Calculated properties

AlMe3 adsorbed on amorphous SiO2 with 4.1 F per nm², coverage 0.69 per nm², intact | r2SCAN+rVV10 (remark: one small patch, and a learned potential made the glass; the surface is metastable, as it has a lower form; at best metastable, as a reacted form is lower in r2SCAN+rVV10) | net charge of the adsorbed species by Bader partitioning: 0.04 e | vacuum-level change caused by the adsorbate: 0.13 eV
low-density amorphous InGaZnO4 (4.75 g/cm³), Zn atom (bonded to 4 O; 2.94 Å from the defect) at an O vacancy holding one H (charge -1; as H on metal; the missing O was bonded to 1 In and 2 Ga; nearest metals Ga at 1.6 Å, Ga at 1.8 Å, In at 2.3 Å, Zn at 3.2 Å and Zn at 3.2 Å) | LAK on r2SCAN geometries (remark: such values missed their lab check; a learned potential made the glass; metals trap two of the electrons, and in HSE06 such forms are almost never as stable as charge +1; the sign means little, as η is near 1) | ⁶⁷Zn quadrupole coupling C_Q (eQV_zz/h): 27.1 MHz